Simulation summary

| Formula | Symmetry | Case | Theory | Remark | Result | observed |
|---|---|---|---|---|---|---|
| YCo3B2 | P6/mmm | at 20 GPa | r²SCAN | - | DOS near E$_{F}$ (about ±0.2 eV) 0.476 states/eV per atom | - |
| Sc$_{2}$RuPd intermetallic | P4/mmm | - | HSE06 | - | DOS near E$_{F}$ (about ±0.2 eV) 0.213 states/eV per atom; Fermi velocity averaged over the Fermi surface 7.028 10⁵ m/s | - |
| gallium bismuth selenide GaBiSe | P2$_{1}$/m | - | r²SCAN+rVV10 | doubtful | average electron effective mass 0.27 m_0 | - |
| tantalum vanadium nitride Ta$_{3}$V$_{2}$N$_{5}$ | P$\bar{6}$m2 | - | HSE06 | - | computed band gap 0.00 eV | - |
| Rb$_{2}$SF$_{4}$Br$_{2}$ | I4/mmm | on the lattice of Rb2SeF4Br2 | HSE06 | - | computed smallest valence-to-conduction band gap at the same k-point 2.152 eV | - |
| CsRbTlInTe$_{2}$ | Pm | - | LDA | - | E$_{form}$ -0.62 eV/atom | - |
| Mg3N2 | R-3c | - | DD-PBE0 | - | computed smallest valence-to-conduction band gap at the same k-point 2.394 eV | Mg3N2 (anti-bixbyite, Ia-3): band gap 2.8 eV |
| Mo$_{3}$In intermetallic | Pm$\bar{3}$n | - | r²SCAN | - | Voigt-Reuss-Hill Poisson ratio ν$_{VRH}$ 0.306; longitudinal sound velocity v$_{l}$ (polycrystalline) 5.935 km s⁻¹; transverse acoustic velocity v$_{T}$ in polycrystalline form 3.138 km s⁻¹; elastic Debye temperature θ$_{D}$ 409.8 K | - |
| zirconium tantalum aluminum carbide ZrTa$_{2}$AlC$_{2}$ | P6$_{3}$/mmc | - | PET-OMAD-S (machine-learned potential) | without LO-TO splitting | highest phonon wavenumber at q = 0 (without LO–TO splitting) 614 1/cm | - |
| PdPtNi$_{2}$GeSi | P4mm | - | MACE-MPA-0 (machine-learned potential) | - | volume per atom 13.4 Å³/atom | - |
| CoCu$_{2}$In$_{2}$ intermetallic | P3m1 | at 4 GPa | PBEsol | doubtful | net spin moment 0.05 μB/atom | - |
| In2Al2PAs3 | P3m1 | - | SOGGA | - | E$_{form}$ -0.24 eV/atom | - |
| zirconium tantalum niobium nitride ZrTaNb$_{4}$N$_{6}$ | P$\bar{6}$m2 | - | r²SCAN | - | volume per atom 10.8 Å³/atom | - |
| molybdenum silicide MoSi | Pm$\bar{3}$m | - | LAK | - | volume per atom 14.2 Å³/atom | - |
| NiWO4 | P2/c | -1% biaxial strain in the (001) plane | r²SCAN | not the ground state | lowest optical phonon frequency at Γ (imaginary shown as negative) 97.33 1/cm | - |
| VMn$_{2}$Al intermetallic | I4/mmm | - | LDA | doubtful | net spin moment 0.97 μB/atom | VMn2Al (L21, Fm-3m): saturation moment per atom 0.485 μB (5 K) |
| InGa$_{2}$BPN$_{3}$ | Cm | - | HSE06 | - | lowest optical phonon frequency at Γ (imaginary shown as negative) -491.0 1/cm | - |
| lanthanum tantalum telluride LaTaTe$_{4}$ | Cmc2$_{1}$ | - | MACE-MPA-0 (machine-learned potential) | - | B$_{0}$ 38 GPa | - |
| Hf3NbS8 | P-3m1 | - | LDA | - | DOS near E$_{F}$ (about ±0.4 eV) 0.297 states/eV per atom | - |
| ScSbSeTe$_{2}$ | C2/m | - | HSE12s | - | computed smallest valence-to-conduction band gap at the same k-point 1.443 eV | - |
| strontium gold arsenide Sr$_{2}$AuAs | R3m | - | LDA | - | E$_{form}$ -0.83 eV/atom | - |
| CrTiSiC$_{3}$ | P3m1 | - | PBEsol | - | B$_{0}$ 189 GPa | - |
| B$_{2}$AsN | P$\bar{4}$m2 | +1% biaxial strain in the (001) plane | r²SCAN | - | elastic strain energy 2.630 meV/atom; average in-plane stress (σ$_{xx}$ + σ$_{yy}$)/2 (tensile > 0) 4.347 GPa | - |
| Ti$_{3}$Mo$_{2}$Al intermetallic | P4/mmm | - | optB88-vdW | - | DOS near E$_{F}$ (about ±0.4 eV) 1.019 states/eV per atom | - |